Crystal; Symmetry; Method; Result; experiment
monoclinic Fe4AlGeO8; P21; HSE06; calculated min. direct gap 1.27 eV; -
cubic NaGaSn; F-43m; r2SCAN+rVV10; formation enthalpy -0.12 eV/atom; -
hexagonal ScF3; P6322; r²SCAN; "G 30 GPa; elastic modulus (E) 64 GPa"; -
V2OCl4; P-1; HSE06+D3; cell volume per atom 19.9 Å³ per atom; -
monoclinic TiBN2; P21; r²SCAN; cell volume per atom 10.0 Å³ per atom; -
γ-Sb2O3; -; r²SCAN; "crystallographic density D_x 5.58 g/cm³; formation energy with respect to competing phases 33 meV atom⁻¹; cohesive energy E_c 4.09 eV/atom"; "Sb2O3 (phase not stated): cohesive energy 4.14 eV per atom (heats of formation); Sb2O3 (valentinite, Pccn): density 5.76 g/cm³"
Cu2ZrO4; P-1; r²SCAN; formation enthalpy -1.83 eV/atom; -
Ir2OS3; P1; r2SCAN+rVV10; "crystallographic density D_x 9.21 g/cm³; formation energy with respect to competing phases 67 meV atom⁻¹; cohesive energy E_c 5.14 eV/atom"; -